DFT results

Ga6SbPSe4 (space group C2/m, monoclinic), lattice fixed to that of Ga6SbPTe4 | DFT (PBE) | electronic DOS in a window of about ±0.4 eV centered on the Fermi energy 0.361 states/eV per atom
ZnSnS3 (space group R3c, rhombohedral) | PET-OMat-S+D3(BJ) (machine-learned potential) | energy per atom referenced to the P3m1 structure 17.73 meV atom⁻¹
WTiTe4 (space group P-6m2, hexagonal) | rev-vdW-DF2 | volume 26.2 Å3/atom
Gd2Mn3Sb4S12 (space group Cm, monoclinic) | PBE+U | formation energy -1.04 eV atom⁻¹
SiO2 (space group P6222, hexagonal), under biaxial strain of +1.5% in the (10-10) plane, other dimensions fixed | SCAN (remark: doubtful) | m_h* (harmonic average over directions) 2.758 mₑ
sinoite (Si2N2O), ε_[100] = +1.2%, uniaxial | DFT (PBEsol) | m_h* (harmonic average over directions) 1.877 mₑ
WMoN2 (space group P-6m2), +1% biaxial strain in the (0001) plane | PET-MAD-S 1.6 (machine-learned potential) (remark: without LO-TO splitting) | top zone-centre optical mode 505 cm⁻¹
W4S3Se5 (space group Cm, monoclinic), ε_[010] = +3%, uniaxial | GFN1-xTB (tight binding) | computed band gap 1.44 eV